Calculated properties

## Mg2RhCu3 (R-3m)
r2SCAN meta-GGA results
permittivity at 633 nm (ε1): -11
permittivity at 633 nm (ε2): 24

## Mg3ZnAl12 (P4/mmm)
r2SCAN meta-GGA results
permittivity at 633 nm (ε1): -50
permittivity at 633 nm (ε2): 41

## lanthanum nickel antimonide LaNiSb (P63/mmc, #194)
r2SCAN meta-GGA results
permittivity at 633 nm (ε1): 2.3
permittivity at 633 nm (ε2): 15

## intermetallic MgPd8Zn2 (C2/m, #12)
r2SCAN meta-GGA results
permittivity at 633 nm (ε1): -8.6
permittivity at 633 nm (ε2): 21

## intermetallic ZrRh (Pm-3m, #221)
r2SCAN meta-GGA results
permittivity at 633 nm (ε1): -2.2
permittivity at 633 nm (ε2): 9.3

## intermetallic Ca4PtAu (C2/c, #15)
r2SCAN meta-GGA results
permittivity at 633 nm (ε1): -9.7
permittivity at 633 nm (ε2): 9.5

## intermetallic SrAg9Bi2 (R-3m, #166)
r2SCAN meta-GGA results
permittivity at 633 nm (ε1): -13
permittivity at 633 nm (ε2): 16

## Sc8AsP3Te4 (R-3m, #166)
r2SCAN meta-GGA results
permittivity at 633 nm (ε1): 6.4
permittivity at 633 nm (ε2): 9.7